Computed values

HSE06 gives orthorhombic GeSiO4 (space group Cmmm) (lattice parameters set to ZrSiO4 values) a calculated band gap of 2.34 eV.
PBEsol gives A15 Nb3Al a density of states within about 0.2 eV of the Fermi level of 1.523 states/eV per atom.
PET-MAD-S 1.6 (machine-learned potential) predicts that trigonal InTe2 (space group P-3m1) ((001) plane strained biaxially by +2%) has a volume of 31.4 Å³/atom.
SevenNet-0 (machine-learned potential) gives VZn3 (space group Pm-3m) (-1.5% biaxial strain in the (001) plane) (remark: without LO-TO splitting) a top optical phonon of 221 cm-1.